According to r²SCAN+rVV10, Er(OH)₂Cl (P2₁/m, #11) has a bulk modulus (K) of 57.8 GPa.